Computed values

SbF₄ (P1) / vdW-DF-C09 / electron band mass 0.94 m₀